Calculated properties

- ScGe (001) surface (Pnma, orthorhombic), 5.4 Å film: DFT (PBEsol) electronic DOS in a window of about ±0.2 eV centered on the Fermi energy 0.960 states/eV per atom
- HgPH3 (P2_1/m, monoclinic): HISS+SOC strong optical absorption onset E_onset at 10 μm⁻¹ 2.668 eV, reflectance (589 nm) 19.18 %, optical constant n at 589 nm 2.558, optical extinction coefficient at a wavelength of 589 nm 0.000, optical constant n at 193 nm 1.346, optical extinction coefficient at a wavelength of 193 nm 0.929
- ordered InP0.5Sb0.5 (10-10) surface (P-3m1, trigonal), 6.9 Å film: DFT (r2SCAN) average nearest-neighbour interatomic distance 2.655 angstrom, film thickness measured between the outermost atomic centers 7.212 angstrom, minimum distance between any two atoms 2.482 angstrom
- TiMoS2Se2 (Pm, monoclinic), I_S (site 3 of 4), 25% I: hybrid DFT (HSE06) electronic DOS in a window of about ±0.4 eV centered on the Fermi energy 0.443 states/eV per atom
- ordered MgS0.5Te0.5 (11-20) surface (R3m, rhombohedral), 12.8 Å film: WC conduction band minimum below the vacuum level 3.53 eV
- V3S4 (P6_3/m, hexagonal), Mn_V, 1 in 12: DFT (PBEsol) (remark: doubtful: it relaxed to a cell whose proportions differ from the given one's by over 8%) energy of substitution 1.33 eV
- Pb3CdTe4 (Cmmm, orthorhombic), Tl_Pb (site 2 of 2), 1 in 12: DFT (PBEsol) a 8.958 angstrom, cell parameter along the b axis 12.69 angstrom, cell length c 4.460 angstrom, ⟨d_NN⟩ (dopant site, 6-fold coordination) 3.330 angstrom, relative change in volume per atom -0.095 %
- fergusonite YTaO4 (C2/c, monoclinic), Ba_Y, 1 in 4: DFT (PBEsol) total magnetic moment per cell 0.999 Bohr magnetons, maximum spin magnetic moment on a single atom 0.187 Bohr magnetons